{"formula": "MeCHO adsorbed on α-cristobalite SiO2(101) with 2.4 OSiMe3 and 2.4 OH per nm²", "case": "coverage 0.61 per nm², intact", "xc": "rev-vdW-DF2//r2SCAN+rVV10", "remark": "not checked against measurements; distant slab atoms move, so it may depend on the cell's size; one of several forms of this termination; at best metastable, as a reacted form is lower in r2SCAN+rVV10", "binding energy to the surface (negative if bound) [eV]": -0.63}